Computed values

crystal  case  theory  remark  result
the first intermediate in the aqueous oxidation of the Ge-Ge bond of Ge(OH)F2-GeH3 (a cluster model of germanium) by H2O2  3 further explicit waters, etchant at 1 mol/L, multistep oxidation; at this point: with the bond broken and nothing in its place  ωB97M-V/SMD//B3LYP-D4  -  net atomic charge of the germanium centre from intrinsic atomic orbitals 0.95 e; IAO charge on the leaving Ge 0.83 e
a-InZnO (In:Zn = 1:3)  O atom (bonded to 1 In and 2 Zn at 1.93 to 2.09 Å), non-defective cell, melt-quench realization 7  HSE06 on r²SCAN geometries  such values missed their lab check; a learned potential made the glass  C_Q(¹⁷O) -3.57 MHz
bare (110)-oriented RuO2 surface  ordered monolayer of the thiol C12H26S (R-SH → RS* + H*, R = dodecyl, H* on a surface anion), areal density 5.1 nm⁻², 2-molecule supercell  r²SCAN+rVV10 on rev-vdW-DF2 geometries  this kind of calculation missed its lab check; r2SCAN+rVV10's magnetism here may be an artefact; such changes were mostly too negative; a packing that reacted further is lower, so the layer may not last; without spin, though the layer may be magnetic  change in work function after coating (Δφ) -2.14 eV
proton bound to O at the 180° domain wall on (110) in tetragonal PbTiO3  under SrTiO3 epitaxial constraint on a and b, charge state +1, defect at (0.5, 0.5, 0) in paraelectric-cell coordinates, wall area per defect 91 Å²  r²SCAN on r²SCAN+rVV10 geometries  not checked against measurements  barrier to domain-wall motion in the defect-free reference, same wall area 0.353 eV